First-principles data

Ca2Ru2Ga (Immm) / r²SCAN / average Ca Bader charge: 1.31 e / average Ru Bader charge: -1.16 e / average Ga Bader charge: -0.30 e
SrAt3 (P2_1/m) / r²SCAN+rVV10 / lightness (L*): 68 / a* value: -2 / color parameter b*: 7 / CIE 1976 a,b chroma: 7
Zn5Ga4Al (Pmmn) / r²SCAN / Al-site V_zz: -0.58 ×10²¹ V/m² / aluminum electric field gradient (EFG) asymmetry parameter: 0.58 / magnitude of the Al quadrupole coupling constant: 2.05 MHz / highest-frequency Al NQR line: 0.581 MHz
Mo2SBr2 (Cmcm) / r²SCAN+rVV10 / hole effective mass along c: 0.26 m_e / m*_h,b: 1.5 m_e
K2MnBr4 (P2_1/m) / r²SCAN+U+rVV10 shifted to the HSE06 gap / index of refraction for b-polarized light (589 nm): 1.73 / refractive index for 589 nm light polarised at an angle of 25° to the a-axis: 1.74 / refractive index (589 nm, 43° from c): 1.74
BiIn3Te4 (Immm) / r²SCAN+rVV10 / Fermi-level DOS including spin-orbit effects: 0.53 per eV per atom
Na2ZrOsO6 (Fm-3m) / r²SCAN / oxygen electric field gradient (EFG) asymmetry parameter: 0.04 / magnitude of the O quadrupole coupling constant: 2.56 MHz / highest-frequency O NQR line: 0.767 MHz
Nb6CoGa (Pm-3) / r²SCAN / Ga 4p electron count per atom (filled states): 2.3 / centre of gravity of the occupied Ga 4p states with respect to the Fermi energy: -2.86 eV
Zr4Ni3Pd (Pmm2) / r²SCAN / Pd-site V_zz: 12.0 ×10²¹ V/m² / palladium electric field gradient (EFG) asymmetry parameter: 0.57 / magnitude of the Pd quadrupole coupling constant: 192 MHz / highest-frequency Pd NQR line: 54.4 MHz
CaNbF6 (C2/m) / r²SCAN / Nb local moment: 0.49 Bohr magnetons
Ca5GaGe2 (I4/mcm) / r²SCAN / mean Ca Bader volume: 17.0 Å3 / mean Ga Bader volume: 61.4 Å3 / mean Ge Bader volume: 39.5 Å3
Pt2CrAl (I4/mmm) / r²SCAN / abs(m_spin) on Cr (SOC): 3.31 Bohr magnetons